{"compound": "gaseous AlMe2(dmae)", "system": "name: (2-dimethylaminoethoxo)dimethylaluminium", "method": "ωB97X-D3(BJ)", "min ∠C-Al-O [degrees]": 116, "largest C–Al–O bond angle [degrees]": 117, "angle between the Al–N and Al–O bonds [degrees]": 88}